Calculated properties

GGA-PBEsol gives a neutral Sb vacancy in CaMg2AsSb [P3m1] (45-atom cell, from the pure elements) (remark: doubtful) a formation energy E_f of 2.83 eV.
GGA-PBEsol gives Hg(Se) (q = 0) in Cd3HgS3Se [No. 38] (32-atom cell, from the pure elements) a formation energy E_f of 3.31 eV.
GGA-PBEsol predicts that a neutral Al vacancy in Mg5PdAl [P4/mmm] (56-atom cell, from the pure elements) (remark: doubtful) has a formation energy E_f of 0.82 eV.
MACE-MPA-0 (machine-learned potential) predicts that V(Cu) (q = 0) in Heusler CuNi2Sb (32-atom cell, from the pure elements) has a formation energy E_f of 0.16 eV.
DFT-LDA gives B(P) (q = 0) (site 2 of 2) in B2NP [No. 160] (32-atom cell, from the pure elements) (remark: doubtful: it includes the strain energy of another functional's geometry) a formation energy E_f of 1.24 eV.
MS0 predicts that Mg(Na) (q = 0) in Bi2KMg2Na [No. 99] (24-atom cell, from the pure elements) (remark: doubtful: it includes the strain energy of another functional's geometry) has a formation energy E_f of 1.20 eV.
GGA-PBEsol predicts that In(Bi) (q = 0) in BiCaIn2 [No. 123] (32-atom cell, from the pure elements) (remark: doubtful) has a formation energy E_f of 0.33 eV.
HSE predicts that I(Pb) (q = 0) (site 2 of 2) in I5InPb2 [No. 69] (32-atom cell, from the pure elements) (remark: doubtful: it includes the strain energy of another functional's geometry) has a formation energy E_f of 3.69 eV.
GGA-PBEsol predicts that V(Mg) (q = 0) (next to 4 Ca and 4 La) in Ca3LaMg4 [No. 123] (32-atom cell, from the pure elements) has a formation energy E_f of 1.12 eV.
HSE gives In(As) (q = 0) (site 1 of 4) in As4GaIn3 [No. 156] (32-atom cell, from the pure elements) (remark: doubtful: it includes the strain energy of another functional's geometry) a formation energy E_f of 2.42 eV.
PBEsol+D3(BJ) predicts that S(Se) (q = 0) in Ba2Cu2SSe2 [No. 12] (28-atom cell, from the pure elements) (remark: doubtful: it includes the strain energy of another functional's geometry) has a formation energy E_f of -0.20 eV.
GGA-PBEsol gives v(O) (q = 0) (site 1 of 4) in MgO10P2V2 [No. 12] (30-atom cell, from the pure elements) a formation energy E_f of 4.34 eV.